Computed values

ωB97M-V without VV10//ωB97X-D3(BJ) predicts that gaseous c-C5F10 (name: decafluorocyclopentane) has a dipole moment of 0.06 D and a mean static electronic polarizability of 9.78 Å³.
ωB97M-V without VV10//ωB97X-D3(BJ) predicts that gaseous BCl(NH2) (name: amidochloroboron) has a dipole moment of 2.61 D.
PBE0-D3(BJ) gives gaseous In(C5Me5) a dipole moment of 0.14 D, a HOMO energy of -5.74 eV, a calculated HOMO-LUMO gap of 5.17 eV, a zero-point energy of 580.0 kJ/mol, a standard entropy at 298 K of 474 J/(mol K) and a harmonic wavenumber of the strongest infrared band of 3031 cm-1.
PBE0-D3(BJ) gives gaseous Lu(NMe2)3 a dipole moment of 0.20 D, a HOMO energy of -5.51 eV, a calculated HOMO-LUMO gap of 4.21 eV, a zero-point energy of 635.5 kJ/mol, a standard entropy at 298 K of 537 J/(mol K) and a harmonic wavenumber of the strongest infrared band of 2947 cm-1.
scalar-relativistic r²SCAN predicts that the Be–Mo pair (neutral atoms, isolated) (sign convention: + for a positive Mo end, state: lowest found) has a dipole moment (1.4 Å apart) of 2.14 D, a dipole moment (1.5 Å apart) of 2.16 D, a dipole moment (1.6 Å apart) of 2.48 D, a dipole moment (1.8 Å apart) of 2.04 D, a dipole moment (2 Å apart) of 1.43 D and a dipole moment (2.2 Å apart) of 1.50 D.
PBE0-D3(BJ) gives gaseous MoFCl4 a dipole moment of 0.58 D, a HOMO energy of -7.87 eV, a calculated HOMO-LUMO gap of 2.70 eV, a zero-point energy of 20.5 kJ/mol, a standard entropy at 298 K of 397 J/(mol K) and a harmonic wavenumber of the strongest infrared band of 404 cm-1.
rev-vdW-DF2 gives gaseous Ru(cod)(acac)2 (from the crystal with space group P21/c, 4 formula units per primitive cell) a dipole moment of 1.41 D, a mean Ru-O bond length of 2.072 Å and a mean Ru-C bond length of 2.175 Å.
scalar-relativistic r²SCAN gives the Ne–P pair (neutral atoms, isolated) (sign convention: + for a positive P end, state: lowest found) a dipole moment (1.4 Å apart) of -3.39 D, a dipole moment (1.5 Å apart) of -3.00 D, a dipole moment (1.6 Å apart) of -2.62 D, a dipole moment (1.8 Å apart) of -2.18 D, a dipole moment (2 Å apart) of -1.51 D and a dipole moment (2.2 Å apart) of -0.98 D.
ωB97M-V without VV10//ωB97X-D3(BJ) gives gaseous MoMe(CO) (name: carbonyl(methyl)molybdenum) a dipole moment of 1.83 D.
ωB97X-D3(BJ) gives gaseous doublet CoH(NH2)Cl2 (remark: a species has a lower, rearranged form; a species is a high-lying doublet, not what would really form) a dipole moment of 3.24 D.
scalar-relativistic r²SCAN predicts that the H–As pair (neutral atoms, isolated) (sign convention: + for a positive As end, state: lowest found) has a dipole moment (0.6 Å apart) of -1.16 D, a dipole moment (0.7 Å apart) of -1.21 D, a dipole moment (0.8 Å apart) of -1.17 D, a dipole moment (0.9 Å apart) of -1.08 D, a dipole moment (1 Å apart) of -0.96 D and a dipole moment (1.1 Å apart) of -0.82 D.
rev-vdW-DF2 predicts that gaseous Ta(C5Me5)(CH2tBu)2(NtBu) (CH2tBu has SMILES CC(C)(C)[CH2-]) (from the crystal with space group P21/c, 4 formula units per primitive cell) has a dipole moment of 3.14 D, a mean Ta-N bond length of 1.802 Å and a mean Ta-C bond length of 2.413 Å.
scalar-relativistic r²SCAN gives the Br–Cs pair (neutral atoms, isolated) (sign convention: + for a positive Cs end, state: lowest found) a dipole moment (0.7 Å apart) of -0.41 D, a dipole moment (0.8 Å apart) of 0.22 D, a dipole moment (0.9 Å apart) of 0.76 D, a dipole moment (1 Å apart) of 0.89 D, a dipole moment (1.1 Å apart) of 0.74 D and a dipole moment (1.2 Å apart) of 0.62 D.
scalar-relativistic r²SCAN predicts that the I–Os pair (neutral atoms, isolated) (sign convention: + for a positive Os end, state: lowest found) has a dipole moment (1.5 Å apart) of -0.44 D, a dipole moment (1.6 Å apart) of 0.37 D, a dipole moment (1.8 Å apart) of 0.50 D, a dipole moment (2 Å apart) of 0.63 D, a dipole moment (2.2 Å apart) of 0.92 D and a dipole moment (2.4 Å apart) of 1.41 D.
ωB97M-V without VV10//ωB97X-D3(BJ) gives gaseous Zn(NHtBu) (name: (tert-butylamido)zinc) a dipole moment of 0.51 D.
ωB97M-V without VV10//ωB97X-D3(BJ) predicts that gaseous MgH(OH) (name: hydrido(hydroxo)magnesium) has a dipole moment of 0.53 D.
ωB97M-V without VV10//ωB97X-D3(BJ) predicts that gaseous Co(MeCp)(CO)2 (name: dicarbonyl(methylcyclopentadienyl)cobalt) has a dipole moment of 2.34 D.
scalar-relativistic r²SCAN gives the Sb–Ir pair (neutral atoms, isolated) (sign convention: + for a positive Ir end, state: lowest found) a dipole moment (1.5 Å apart) of -0.86 D, a dipole moment (1.6 Å apart) of -0.69 D, a dipole moment (1.8 Å apart) of -0.69 D, a dipole moment (2 Å apart) of -0.84 D and a dipole moment (2.2 Å apart) of -0.95 D.
PBE0-D3(BJ) predicts that gaseous Ti(CH3)2Cp2 has a dipole moment of 1.71 D, a HOMO energy of -6.64 eV, a calculated HOMO-LUMO gap of 5.26 eV, a zero-point energy of 635.1 kJ/mol and a standard entropy at 298 K of 463 J/(mol K).
PBE0-D3(BJ) predicts that gaseous [LuMe3]2 has a dipole moment of 0.04 D, a HOMO energy of -6.46 eV, a calculated HOMO-LUMO gap of 5.34 eV, a zero-point energy of 527.4 kJ/mol, a standard entropy at 298 K of 627 J/(mol K) and a harmonic wavenumber of the strongest infrared band of 544 cm-1.
PBE0-D3(BJ) predicts that gaseous Sn(tBu)(NMe2)3 has a dipole moment of 1.41 D, a HOMO energy of -5.60 eV, a calculated HOMO-LUMO gap of 5.29 eV, a zero-point energy of 959.7 kJ/mol, a standard entropy at 298 K of 632 J/(mol K) and a harmonic wavenumber of the strongest infrared band of 2941 cm-1.
PBE0-D3(BJ) predicts that gaseous Si(NCO)(OMe)3 has a dipole moment of 0.87 D, a HOMO energy of -8.44 eV, a calculated HOMO-LUMO gap of 8.16 eV, a zero-point energy of 376.3 kJ/mol, a standard entropy at 298 K of 498 J/(mol K) and a harmonic wavenumber of the strongest infrared band of 2415 cm-1.
PBE0-D3(BJ) predicts that gaseous Re(CF3)(CO)5 has a dipole moment of 3.26 D, a HOMO energy of -8.22 eV, a calculated HOMO-LUMO gap of 5.89 eV, a zero-point energy of 148.1 kJ/mol, a standard entropy at 298 K of 540 J/(mol K) and a harmonic wavenumber of the strongest infrared band of 2137 cm-1.
ωB97M-V without VV10//ωB97X-D3(BJ) predicts that gaseous LaH (name: lanthanum monohydride) (remark: spin-contaminated) has a dipole moment of 2.82 D.